Computed values

Task: estimate the revPBE result for α-moly disilicide.
Answer: density of states within about 0.2 eV of the Fermi energy 0.087 states/eV per atom and ΔE relative to P6222 -27.04 meV/atom

Q: What does AM05 give for HgTi2N2 (space group P4mm) (at 15 GPa)?
A: The density of states within about 0.2 eV of the Fermi energy is 0.383 states/eV per atom.